Simulation summary

compound	system	method	remark	H − H(separated reactants) at 298 K [kJ/mol]
product complex of the gas-phase ligand exchange Nb(N(CH3)2)5 + Al(CH3)3 → Nb(N(CH3)2)4(CH3) + Al(N(CH3)2)(CH3)2	multiplicity = 1	PBE0-D3(BJ)//ωB97X-D3(BJ)	not checked against measurements	-76.3